| Formula | Method | Remark | Standard electrode potential vs SHE [V] |
|---|---|---|---|
| the aqueous half-reaction [Ru(NH3)3(H2O)3]³⁺ + e⁻ ⇌ [Ru(NH3)3(H2O)3]²⁺ | ωB97M-V/C-PCM//B3LYP-D4 with no outer waters and a literature proton hydration energy | the same calculation in ωB97M-V/SMD missed its lab check | 1.14 |
| aqueous-phase redox equilibrium [RuF3(H2O)3]⁺ + e⁻ ⇌ [RuF3(H2O)3]⁰ | ωB97M-V/C-PCM//B3LYP-D4 with no outer waters and a literature proton hydration energy | the same calculation in ωB97M-V/SMD missed its lab check | 1.71 |